Computed values

Q: What does r2SCAN with a full core hole give for an O atom (of a hydroxyl; neighbours Ga at 1.95 Å (which has 4 O), In at 2.31 Å (5 O), In at 2.37 Å (5 O); H at 0.983 Å; 0.98 Å from the defect) at interstitial H (charge +1; as a hydroxyl; nearest metals Ga at 2.4 Å, Ga at 2.6 Å, In at 2.7 Å, In at 2.8 Å and In at 2.8 Å) in non-crystalline InGaZnO4 (remark: such values missed their lab check; a learned potential made the glass)?
A: The shift in the O K-edge absorption threshold with respect to the same atom without the defect is 2.15 eV and the O K-edge NEXAFS centroid shift referenced to the same atom without the defect is 0.87 eV.